When the 2D heterostructure HgI2/Sb2Te2Se is calculated with HSE06 with r2SCAN's spin-orbit shift, the computed lower sheet's gap is 0.762 eV and the computed upper sheet's gap is 2.560 eV. We ran HSE06 with r2SCAN's spin-orbit shift on the 2D heterostructure WTe2/WSSe and found that its computed lower sheet's gap is 1.904 eV and its computed upper sheet's gap is 1.139 eV. We ran HSE06 with r2SCAN's spin-orbit shift on the 2D heterostructure WTeS/MoSe2 and found that its computed lower sheet's gap is 1.795 eV and its computed upper sheet's gap is 1.649 eV. When the 2D heterostructure WSi2N4/HfSe3 is calculated with HSE06 with r2SCAN's spin-orbit shift, the computed lower sheet's gap is 1.053 eV and the computed upper sheet's gap is 2.730 eV. When the 2D heterostructure GaSe/WTe2 is calculated with HSE06 with r2SCAN's spin-orbit shift, the computed lower sheet's gap is 1.139 eV and the computed upper sheet's gap is 2.983 eV. We ran HSE06 with r2SCAN's spin-orbit shift on the 2D heterostructure PtSeS/PtS2 and found that its computed lower sheet's gap is 2.621 eV and its computed upper sheet's gap is 2.111 eV. When the 2D heterostructure HfS3/GeH is calculated with HSE06 with r2SCAN's spin-orbit shift (remark: unreliable, as it has next to no gap), the computed lower sheet's gap is 1.952 eV and the computed upper sheet's gap is 1.937 eV. We ran HSE06 with r2SCAN's spin-orbit shift on the 2D heterostructure In2Se3-up/SnSe (remark: unreliable, as it has next to no gap) and found that its computed lower sheet's gap is 1.510 eV and its computed upper sheet's gap is 1.504 eV.